When the (110) surface of KBaHgSb (F-43m) (8.7 Å film) is calculated with r2SCAN meta-GGA, the ionization energy is 3.12 eV.

We ran r2SCAN+rVV10 on the (110) facet of MnK2H6 (Fm-3m, no. 225) (8.6 Å film) and found that its ionization energy is 5.96 eV.

When a (11-20) film of MgCuAs (about 8 Å thick (on the ordered crystal's own axes), with Hg for the outermost Mg) is calculated with HSE06 hybrid DFT, the ionization energy is 5.03 eV.

When the (100) surface of CoVO4 (C2/m) (16.6 Å film) is calculated with r2SCAN meta-GGA, the ionization energy is 8.23 eV.

We ran rVV10 on a nanosheet of InGeTe3 (P-31m, no. 162) (2 layers) and found that its ionization energy is 5.33 eV.

When the (001) facet of platinum pernitride (Pa-3, no. 205) (4.8 Å film) is calculated with DFT (PBEsol) (remark: doubtful: the cell's symmetry or starting geometry may have kept it from a lower structure), the ionization energy is 5.12 eV.

We ran HSE06 hybrid DFT on a (11-20) thin film of NaKGe2As2 (about 8 Å thick, with Li for the outermost Na) (remark: doubtful: the cells may differ in a second way, such as a distortion that only some of them made, so their differences needn't come from the stated change) and found that its ionization energy is 3.30 eV.

When the (11-20) facet of Ga3InP3As (R3m, no. 160) (9.9 Å film) is calculated with r2SCAN meta-GGA, the ionization energy is 5.35 eV.

When V_Bi (q = 0) in a sheet of bismuth selenobromide (36-atom cell) is calculated with DFT (PBEsol) (remark: doubtful), the ionization energy is 6.48 eV.

We ran r2SCAN+D3(BJ)-ATM on the (100) facet of CuYOSe (P4/nmm, no. 129) (3.8 Å film) and found that its ionization energy is 4.17 eV.

We ran HSE06 hybrid DFT on a nanosheet of zirconium trisulfide and found that its ionization energy is 6.64 eV.

We ran HSE06 hybrid DFT on the (110) facet of GaAgCs2Cl6 (Fm-3m, no. 225) (10.8 Å film) and found that its ionization energy is 7.32 eV.

When the (010) facet of SnAu2BaS4 (I222, no. 23) (7.7 Å film) is calculated with r2SCAN meta-GGA, the ionization energy is 6.32 eV.

We ran r2SCAN+rVV10 on the (010) facet of GaInS2 (P21/m, no. 11) (11.0 Å film) and found that its ionization energy is 5.04 eV.

We ran vdW-DF on the (101) surface of Li6S2Se (I4/mmm) (11.9 Å film) and found that its ionization energy is 5.15 eV.

We ran DFT (PBEsol) on the (010) facet of scandium aluminate (P21/m, no. 11) (8.1 Å film) and found that its ionization energy is 5.46 eV.

We ran HSE06 hybrid DFT on the (001) surface of scheelite-type CsTcO4 (I41/a) (13.9 Å film) and found that its ionization energy is 8.49 eV.

When the (010) facet of Cu2TlKCl4 (I222, no. 23) (11.0 Å film) is calculated with r2SCAN meta-GGA, the ionization energy is 5.90 eV.

We ran DFT (PBEsol) on the (110) facet of GaCaI3 (C2/m, no. 12) (12.9 Å film) and found that its ionization energy is 5.82 eV.

When the (110) facet of barium hexafluorosilicate (Fm-3m, no. 225) (15.1 Å film) is calculated with DFT-LDA, the ionization energy is 7.59 eV.

When a nanosheet of GaInS3 (Cmc21, no. 36) (1 layer) is calculated with rev-vdW-DF2, the ionization energy is 6.92 eV.

When the (110) facet of Zn2OS (I-42d, no. 122) (8.7 Å film) is calculated with r2SCAN+rVV10, the ionization energy is 6.18 eV.

We ran TM on the (010) surface of Ga2AlB2As5 (Cm) (3.7 Å film) and found that its ionization energy is 5.48 eV.

We ran HLE16 on the (010) facet of barium orthosilicate (P21/m, no. 11) (11.4 Å film) and found that its ionization energy is 6.49 eV.

We ran HSE06 hybrid DFT on the (100) surface of Li4OBr2 (I4/mmm) (9.7 Å film) and found that its ionization energy is 6.56 eV.

We ran r2SCAN+rVV10 on a nanosheet of CoAuF6 (P-1, no. 2) (3 layers) and found that its ionization energy is 8.68 eV.

When the (001) facet of PdCs2H2 (Pnnm, no. 58) (10.8 Å film) is calculated with r2SCAN+SOC, the ionization energy is 2.85 eV.

We ran MS-B86bl on the (11-20) facet of SmNa3Br6 (R-3, no. 148) (3.7 Å film) and found that its ionization energy is 6.39 eV.

When a nanosheet of antimony trisulfide (P21/c, no. 14) (4 layers) is calculated with r2SCAN+D3(BJ), the ionization energy is 5.86 eV.

We ran HSE06 hybrid DFT on the (11-20) surface of SrBeAsH (P3m1) (7.9 Å film) and found that its ionization energy is 4.56 eV.

We ran vdW-DF-cx on the (100) facet of VNa2KO4 (I-42m, no. 121) (8.6 Å film) and found that its ionization energy is 5.86 eV.

We ran HISS on a sheet of NaSnBr3 (Cmc21) (1 layer) and found that its ionization energy is 7.06 eV.